Calculated properties

Crystal; Space group; Case; Method; Electron-phonon coupling parameter λ_el-ph
orthorhombic intermetallic Ba3ZnGa; Amm2; spin-orbit: if heavy; linear response in r2SCAN; 0.44
In2S; P-3m1; -; linear response in r2SCAN; 1.04
YRh3Si2; Imma; -; linear response in r2SCAN; 0.16
trigonal Nb2C (niobium carbide); P-3m1; -; linear response in r2SCAN; 0.21
CaZn5; P6/mmm; -; linear response in r2SCAN; 0.44
LaMg4Cu; P-62m; -; linear response in r2SCAN; 0.35
monoclinic Ti8ON3; P2/m; spin-orbit: if heavy; linear response in r2SCAN; 0.32
trigonal Lu3SeS2; P-3m1; -; linear response in PBEsol; 0.74
orthorhombic Sc4BS3; Cmmm; -; linear response in r2SCAN; 0.22
tetragonal intermetallic MgRhIn4; I4/mcm; -; linear response in r2SCAN; 0.63
Y2AlGe3; Pnma; -; linear response in r2SCAN; 0.75
hexagonal TiVSnC (titanium vanadium tin carbide); P6_3mc; -; linear response in PBEsol; 0.42
hexagonal YAgSi (yttrium silver silicide); P-62m; -; linear response in PBEsol; 0.13
orthorhombic Zr3RuO (zirconium ruthenium oxide); Pnma; -; linear response in r2SCAN; 0.70
cubic LiRu2Si (lithium ruthenium silicide); Fm-3m; -; linear response in PBEsol; 0.695
orthorhombic intermetallic La3Al2; Imm2; spin-orbit: if heavy; linear response in r2SCAN; 0.61
LiNi4Si; Cmmm; -; linear response in r2SCAN; 0.16
trigonal TmAl2Ge2 (thulium aluminum germanide); P-3m1; -; linear response in r2SCAN; 0.32
monoclinic Sc6SiSe5; C2/m; -; linear response in r2SCAN; 0.30
tetragonal ordered TbSe0.5S0.5; I4_1/amd; -; linear response in r2SCAN; 0.87
Y3PdAl3Ge2; P-62m; -; linear response in r2SCAN; 0.46
orthorhombic intermetallic Ni3Sn; Pmmn; -; linear response in r2SCAN; 0.142
Ni3S2; R32; -; linear response in r2SCAN; 0.17
LaPt3Si; P4mm; -; linear response in PBEsol; 0.52